Calculated properties

crystal & space group & system & method & result \\
\hline
Cr$_{2}$AgRb$_{3}$O$_{8}$ & P$\bar{3}$m1 & - & DFT (r2SCAN) & ab-plane effective electron mass 7.8 m0; conduction-band effective mass along c 17 m0 \\
YAu2Ga2 & I4/mmm & - & DFT (r2SCAN) & 450 nm reflectance 44 %; 550 nm reflectance 54 %; 633 nm reflectance 61 %; 650 nm reflectance 62 % \\
Ba2ScPd7P3 & I-4m2 & - & DFT (r2SCAN) & n(Ba 5p) per atom summed over filled states 6.0; occupied Ba 5p band centre relative to E$_{F}$ -12.86 eV; n(Sc 3d) per atom summed over filled states 1.6; occupied Sc 3d band centre relative to E$_{F}$ -2.80 eV; n(Pd 4d) per atom summed over filled states 9.3; occupied Pd 4d band centre relative to E$_{F}$ -3.08 eV \\
Zn$_{4}$AuCa$_{2}$Ge$_{3}$ & P$\bar{4}$m2 & - & DFT (r2SCAN) & 450 nm reflectance 53 %; 550 nm reflectance 49 %; 633 nm reflectance 43 %; 650 nm reflectance 43 % \\
ZnCuRu & P4/nmm & 99Ru Mössbauer resonance & DFT (r2SCAN) & δ$_{IS}$ (Ru, rel. to Ru metal) -0.10 mm/s; eQV_zz(Ru) -0.01 mm/s \\
CdRb$_{2}$CsF$_{6}$ & P$\bar{1}$ & - & DFT (r2SCAN) & NN Cd–F separation 2.13 Å; NN Cs–F separation 2.78 Å; NN Rb–F separation 2.80 Å \\
W$_{2}$AlCoO$_{8}$ & P$\bar{1}$ & - & hybrid DFT (HSE06) & highest Co on-site moment magnitude within atom-centered spheres 2.54 μ_B; highest W on-site moment magnitude within atom-centered spheres 0.36 μ_B \\
V$_{5}$CdRb$_{4}$O$_{15}$Cl & P4 & - & DFT (r2SCAN) & n(Rb 4p) per atom summed over filled states 6.0; DOS-weighted average of E − E$_{VBM}$ over occupied Rb 4p states -8.22 eV; n(Cd 4d) per atom summed over filled states 10; DOS-weighted average of E − E$_{VBM}$ over occupied Cd 4d states -5.83 eV; n(V 3d) per atom summed over filled states 2.9; DOS-weighted average of E − E$_{VBM}$ over occupied V 3d states -3.04 eV \\
Zn$_{13}$Ru & C2/m & - & DFT (r2SCAN) & 450 nm reflectance 65 %; 550 nm reflectance 61 %; 633 nm reflectance 61 %; 650 nm reflectance 61 % \\
ZnIr$_{5}$Ti$_{4}$ & P4/mmm & - & DFT (r2SCAN) & bare conduction-electron plasma energy E$_{p}$ 3.91 eV; minimum principal-axis bare plasma energy ħω_p,min 2.33 eV; ħω of the lowest plasmon 13.46 eV; solar absorptance at zero transmittance 43 %; daylight transmittance of a 10 nm film 17 %; spectral width of the indefinite-permittivity range 0.00 eV \\
Pt$_{2}$Rh$_{4}$Ta & P1 & - & DFT (r2SCAN) & E$_{form}$ -0.41 eV atom⁻¹ \\
ZnSc$_{2}$Ge$_{2}$ & P4/mbm & - & DFT (r2SCAN) & size of the Zn NMR quadrupolar coupling C$_{Q}$ 3.06 MHz; Zn NQR frequency ν$_{NQR}$ (highest line) 0.918 MHz; V$_{zz}$ at the Ge nucleus -10.6 ×10²¹ V/m²; germanium electric field gradient (EFG) asymmetry parameter 0.34; size of the Ge NMR quadrupolar coupling C$_{Q}$ 50.4 MHz; Ge NQR frequency ν$_{NQR}$ (highest line) 8.31 MHz \\